VPd14Al (P4/mmm, no. 123) | r2SCAN | volume per atom: 14.7 Å^3/atom
Ca2RhAgC (P4/mmm) | r2SCAN | volume per atom: 20.2 Å^3/atom
Y2IrAg (Fm-3m) | r2SCAN | volume per atom: 21.5 Å^3/atom
Dy2Y2BICl4 (C2/m) | r²SCAN+rVV10 | volume per atom: 26.3 Å^3/atom
V4AlC2P (P-6m2) | r2SCAN | volume per atom: 11.5 Å^3/atom
Ag12Au3Ga (P4/mmm) | r2SCAN | volume per atom: 17.2 Å^3/atom
Ce2Ga2IBr (P3m1) | r²SCAN+rVV10 | volume per atom: 29.9 Å^3/atom
Ba2Sr6Ca3 (R-3m, no. 166) | r2SCAN | volume per atom: 54.7 Å^3/atom
Sn6P2TeSe3 (C2/m, no. 12) | r²SCAN+rVV10 | volume per atom: 25.5 Å^3/atom
Ta4Nb5Ru (P4/mmm) | r2SCAN | volume per atom: 17.5 Å^3/atom
Ta2PdSe2S4 (C2/m, no. 12) | r²SCAN+rVV10 | volume per atom: 20.7 Å^3/atom
YNi2Ga (P63/mmc, no. 194) | r2SCAN | volume per atom: 16.3 Å^3/atom